| formula | symmetry | theory | ε1 at 633 nm | Im(ε) at 633 nm |
|---|---|---|---|---|
| SmNi2As2 | P4/nmm | r2SCAN meta-GGA | 2.5 | 17 |
| Ni3ScZn9 | No. 12 | r2SCAN meta-GGA | -3.4 | 19 |
| LaRh2Si2 | No. 129 | r2SCAN meta-GGA | -2.1 | 14 |
| MnNi9Al2 | P4/mmm | r2SCAN meta-GGA | -8.0 | 29 |
| C14 Laves phase DyMg2 | - | r2SCAN meta-GGA | -3.8 | 9.9 |
| rock-salt AsSn | - | r2SCAN meta-GGA | -21 | 57 |
| Zr2ZnIn | P4/mmm | r2SCAN meta-GGA | 2.6 | 14 |
| PdAu2Zn | I4/mmm | r2SCAN meta-GGA | -11 | 17 |